[DFT-HSE06] cubic Bi2Sn2O7: calculated E_g^dir = 4.21 eV
[DFT-r2SCAN] KSc2F7 (space group Cmmm), (130) surface: surface energy γ = 0.48 J/m2
[DD-r2SCANH with spin-orbit coupling] AgBC4N4 (space group P-43m): calculated E_gap = 8.38 eV
[DFT-r2SCAN] ZnScGaO4 (space group R3m): r²SCAN fraction of the positive part of CTE(300 K) compensated by modes with γ_i < 0 = 13 %, mean linear thermal expansion coefficient at 300 K within the full quasi-harmonic approximation (r2SCAN) = 5.6 10⁻⁶/K
[DFT-r2SCAN] (010) ordered Sc0.25In0.75N surface (space group Cm): surface energy γ = 1.56 J/m2
[DFT-HSE06] CaZrTi2O7 (space group P-1): calculated E_gap = 4.72 eV
[DFT-r2SCAN] Nd5CoTe2 (space group I4/mcm): E_form = -0.77 eV/atom
[DFT-r2SCAN] YAuZn4 (space group P-6m2): bulk modulus B = 102 GPa
[r2SCAN+U] MgV5O10 (space group P1): volumetric mass density = 4.17 g cm⁻³, E_hull (compound itself excluded from the hull) = 68 meV atom⁻¹
[DFT-r2SCAN] Ti4SiC2 (space group Cmcm): 300 K resistivity of 8-nm-wide square nanowires from r2SCAN, corrected for spin-orbit interaction where applicable = 26.3 μΩ-cm, τ_Drude (300 K, r2SCAN, SOC-corrected where applicable) = 14.8 fs, phonon-limited resistivity at 77 K from the Ziman formula (r2SCAN, including any spin-orbit correction) = 2.13 μΩ-cm, ħω_p (r²SCAN) = 3.29 eV, (1/ρ)(dρ/dT) of the phonon-limited resistivity at 300 K in r2SCAN with any SOC correction = 0.451 % per K, resistivity along the most resistive direction divided by that along the least resistive (r²SCAN, any spin-orbit correction included) = 2.41
[DFT-r2SCAN] PrPd2Ga (space group Pnma): volume = 19.4 Å³/atom
[DFT-r2SCAN] Mg2Co3AlS8 (space group R-3m): volume = 17.1 Å³/atom
[r2SCAN+rVV10] Sb3AsS6 (space group Pmc21): G = 17 GPa, elastic modulus (E) = 41 GPa
[ensemble Monte Carlo (on r2SCAN's valleys corrected by HSE06)] Ga2AlN3 (space group Imm2): (v_peak − v_d(2E_peak))/v_peak for electrons = 20 %, peak electron drift velocity = 2.69 10⁷ cm/s, electric field to reach 90% of the maximum electron drift velocity = 140 kV/cm, MC-simulated electron mobility μ_n along the applied field = 1500 cm2/V·s, electron ⟨E⟩ at 300 kV/cm = 0.637 eV, electron v_avg from x = 0 to 50 nm under an applied field of 300 kV/cm = 3.13 10⁷ cm/s
[DFT-r2SCAN] Pm3CO2 (space group C2/c): volume = 16.5 Å³/atom
[DFT-r2SCAN] LaMnSbO (space group P4/nmm): magnetic moment per atom = 0.00 Bohr magnetons per atom
[DFT-r2SCAN] V2InC (space group P63/mmc): spin polarization of the current (negative for minority spin) = 0.00 %, smallest principal plasma frequency = 2.96 eV, largest principal value of the plasma frequency tensor = 3.92 eV, bulk resistivity times mean free path, ρ_0λ = 13.4 10⁻¹⁶ Ω m², product of bulk resistivity and mean free path along the most favourable axis = 11.9 10⁻¹⁶ Ω m², resistivity times electron mean free path along the axis where the product is largest = 18.1 10⁻¹⁶ Ω m²
[Monte Carlo on r2SCAN's valleys] ZnSiAsP (space group I212121), bands: r2scan, direction: fastest, kelvin: 300, field: 100, length: 50: MC-simulated electron mobility μ_n along the applied field = 670 cm2/V·s
[r2SCAN with independent particles and r2SCANh's gap] ordered Sr0.5Ca1.5LaBiO6 (space group P1), gap: own, wavelength: 589, thickness: 500: spread in the absorption edge across light polarizations = 0.06 eV, optical absorption coefficient α at 589 nm = 0.00 per μm, theoretical maximum solar cell efficiency for a film 500 nm thick = 0.0 %, electronic contribution to the relative permittivity at the independent-particle level = 4.00, reciprocal dispersive power = 26.1
[r2SCAN+rVV10] BeCN2 (space group I-4m2): G = 37 GPa, elastic modulus (E) = 102 GPa
[AMSET (on HSE06's bands)] BiRhS (space group P213): electron drift mobility in the photodiode = 59.3 cm2/V·s, photodiode hole mobility μ_h = 339.4 cm2/V·s
[r2SCAN+DMFT at 600 K with a fixed double counting] FeCoB2 (space group P21/m), double counting: fixed, bands: r2scan, kelvin: 600: relative resistivity variation (assumed scattering rate 1/τ → 0.1/τ) = 49 %
[r2SCAN+rVV10] Pd5Ge (space group C2/m): E_form = -0.32 eV/atom
[DFT-r2SCAN] CsCuSe2 (space group P21/c): bulk modulus B = 23 GPa
[r2SCAN+rVV10] YAlSe3 (space group Cmcm): volumetric mass density = 4.69 g cm⁻³, E_hull (compound itself excluded from the hull) = 55 meV atom⁻¹, cohesive energy = 4.77 eV/atom
[strained cells' stresses (r2SCAN+rVV10)] In2TeSe4 (space group I4/m): longitudinal modulus C_L as entered in AMSET = 49 GPa
[r2SCAN+rVV10] (010) HgCd2S3 surface (space group Cc): IP = 6.17 eV
[DFT-r2SCAN] Mg2CdZn2S5 (space group I-4m2): G = 24 GPa, elastic modulus (E) = 65 GPa
[MPB, on r2SCAN with the gap of HSE06] RaZrO3 (space group Pm-3m): smallest distance between the centers of two waveguides for 450 nm light = 742 nm
[DFT-r2SCAN] (110) CdSiN2 surface (space group I-42d): surface energy γ = 1.99 J/m2
[r2SCAN+rVV10] YSb3Te6 (space group R3m): volume = 33.1 Å³/atom
[DFT-r2SCAN] SnTe2 (space group P-3m1): magnetic moment per atom = 0.00 Bohr magnetons per atom